First-principles data

Task: estimate the DFT-r2SCAN result for the (101) face of intermetallic Ti$_{4}$AgGa$_{7}$Al$_{4}$ (P$\bar{4}$2m).
Answer: surface energy per unit area 1.38 J m⁻²

Q: What does r2SCAN+rVV10 give for NaBeAs (P63/mmc)?
A: The ρ is 3.21 g/cm3, the decomposition energy (negative if stable) is -115 meV/atom and the crystal binding energy relative to isolated atoms is 3.22 eV per atom.
As measured, it has a density of 3.16 g/cm³ (Ni2In type, directly measured density).

Q: What does r2SCAN+rVV10 give for intermetallic Li$_{7}$MgBi (P3m1)?
A: The bulk modulus K is 22 GPa.

Q: What does DFT-r2SCAN give for the (10$\bar{1}$0) face of Ta$_{3}$GaC$_{2}$ (tantalum gallium carbide) (P6$_{3}$/mmc)?
A: The non-dissociative H$_{2}$O adsorption energy with the r2SCAN functional is -0.81 eV.

Q: What does r2SCAN+U give for the (3-1-24) surface of Ni13OsO14 (R-3) (on: cation)?
A: The H$_{2}$O adsorption energy at a metal or metalloid cation site is -0.97 eV.

Q: What does DFT-r2SCAN give for RaIr$_{2}$P$_{2}$ (radium iridium phosphide) (P3$_{2}$21)?
A: The bulk modulus K is 130 GPa.

Q: What does DFT-r2SCAN give for HfNb$_{2}$C$_{3}$ (hafnium niobium carbide) (P6$_{3}$/mmc)?
A: The mean atomic volume is 11.6 Å3/atom.

Q: What does DFT-r2SCAN give for Al$_{3}$W$_{4}$N$_{8}$ (aluminum tungsten nitride) (P6$_{3}$/mmc)?
A: The theoretical band-gap energy is 0.00 eV.

Q: What does DFT-r2SCAN give for Sc$_{2}$InS$_{4}$ (scandium indium sulfide) (Fd$\bar{3}$m)?
A: The mean atomic volume is 22.6 Å3/atom.

Q: What does DFT-HSE06 give for CdHfO3 (R-3)?
A: The theoretical band-gap energy is 4.59 eV.

Task: estimate the DFT-r2SCAN result for intermetallic MgPtCdGa (P$\bar{3}$m1).
Answer: bulk modulus K 105 GPa

Q: What does DFT-r2SCAN give for the (100) face of intermetallic Nd$_{5}$NiBi$_{2}$ (Pbam)?
A: The surface energy per unit area is 0.76 J m⁻².

Task: estimate the DFT-r2SCAN result for Na$_{2}$SnS$_{3}$ (sodium tin sulfide) (C2/m).
Answer: total magnetic moment per atom 0.00 μ_B/atom

Task: estimate the DFT-r2SCAN result for intermetallic WGa$_{2}$ (P6$_{2}$22).
Answer: ρ 11.81 g/cm3, crystal binding energy relative to isolated atoms 4.42 eV per atom and DOS at E$_{F}$ 0.742 per eV per atom

Q: What does DFT-r2SCAN give for Zn2(N3)N (Pna21)?
A: The ion-clamped dielectric constant (r²SCAN) is 4.38.

Task: estimate the DFT-r2SCAN result for the (0001) face of intermetallic Li$_{2}$PtAl$_{2}$ (P$\bar{3}$m1).
Answer: surface energy per unit area 0.27 J m⁻²